Simulation summary

crystal & space group & case & method & remark & result \\
\hline
Mo3Si & Pm-3n & dissolved Mn, rich limits set by the pure elements or spontaneous vacancies, ignoring other compounds & RPBE on r2SCAN geometries & the same calculation in r2SCAN missed its lab check; this route is in doubt & equilibrium activation energy for diffusion by the Mo vacancy mechanism, relative to its most stable site (Mo-rich limit) 4.54 eV; equilibrium activation energy Q for diffusion via Mo vacancies in the Si-rich limit, measured from its lowest-energy site 3.83 eV \\
Mo1 N1 & No. 62 & La in solid solution, chemical potentials bounded by the elemental phases or spontaneous vacancy formation, competing compounds not considered & optB86b-vdW on r2SCAN geometries & the same calculation in r2SCAN missed its lab check; the perfect host can distort, which makes this less sure; this route is in doubt & equilibrium activation energy for diffusion by the Mo vacancy mechanism, relative to its most stable site (Mo-rich limit) 3.10 eV; equilibrium activation energy Q for diffusion via Mo vacancies in the N-rich limit, measured from its lowest-energy site 2.02 eV \\